Calculated properties

Formula, Space group, Case, Functional, Remark, Result
ordered In0.5GaAl0.5S3, "C2/c, no. 15", -, HSE, -, volume 20 Å³ per atom
Nb2Pd9In, "P4/mmm, no. 123", "Pt incorporated on the Pd sublattice (Pt_Pd) (site 4 of 4), 1 out of 18", PET-OMat-S (machine-learned potential), -, substitution energy -0.2 eV
ordered Zr0.75Ti0.25V2N, "I4mm, no. 107", -, GGA-PBEsol, -, volume 12 Å³ per atom
ordered In0.5Ga0.5S0.25Se0.75, "Pm, no. 6", "two-dimensional structure, number of layers: 1", DFT-LDA, doubtful, electron affinity 4.7 eV
Au5In(110) surface, "P2/m, no. 10", 11.4 Å thick film, WC, "doubtful: the cells may differ in a second way, such as a distortion that only some of them made, so their differences needn't come from the stated change", density of states within about 0.2 eV of the Fermi level 0.252 states/eV per atom
Ir4InSe8, I-4m2, -, r²SCAN, -, lattice constant a 7.516 Å; lattice constant c 10.63 Å
Ta3Ir, "Pm-3n, no. 223", "Pt incorporated on the Ir sublattice (Pt_Ir), 1 out of 8", rVV10, -, density of states within about 0.4 eV of the Fermi level 0.629 states/eV per atom
V3Cr, P4/mmm, "(110) surface, 4.1 Å film", r²SCAN, -, density of states within about 0.2 eV of the Fermi level 1.581 states/eV per atom
Ta5WAu2, P-4m2, -, PET-OMAD-S (machine-learned potential), -, formation energy 0.0 eV per atom
CaLa2Cu3, "P4/mmm, no. 123", "Ce incorporated on the La sublattice (Ce_La), 1 out of 8", r²SCAN, -, substitution energy 0.3 eV
Li2HgSiSe4(100) surface, "I-42m, no. 121", 14.3 Å thick film, EV93, -, ionization energy 4.7 eV
AlB2-type yttrium diboride, "P6/mmm, no. 191", "Ga incorporated on the B sublattice (Ga_B), 1 out of 16", SevenNet-l3i5 (machine-learned potential), -, substitution energy 0.9 eV
Ba2SrS3, -, "(100)-cut slab, film thickness ~11 Å, {110}-oriented with respect to the parent cubic axes, Pb in place of the outermost Ba", HISS, -, ionization energy 5.3 eV
Mg2ScZn, "F-43m, no. 216", -, DFT-LDA, -, density of states within about 0.4 eV of the Fermi level 0.444 states/eV per atom
IrPt3, P4/nmm, "(100) surface, 8.2 Å film", optB88-vdW, -, calculated band gap 0.0 eV
Al4B2N2As3P, "P1, no. 1", -, HSE, -, mean distance from As to its nearest neighbour 2.125 Å